DFT results

Zr2HfSiO8 (space group Cmm2, No. 35)
functional: DFT-PBE
hole eff. mass (directional harmonic avg.): 2.335 m_0

Ge2Si (space group Imma, No. 74), shear strain of +1.5% between the [001] and [100] directions
functional: rev-vdW-DF2
hole eff. mass (directional harmonic avg.): 0.081 m_0
energy relative to the unstrained structure: 0.989 meV per atom
shear stress τ: 0.931 GPa

Al2InN3 (space group Cm, No. 8)
functional: GLLB-SC
hole eff. mass (directional harmonic avg.): 0.750 m_0

Mg2TlRbF6 (space group P4/mmm, No. 123)
functional: DFT (LDA)
remark: doubtful
hole eff. mass (directional harmonic avg.): 1.359 m_0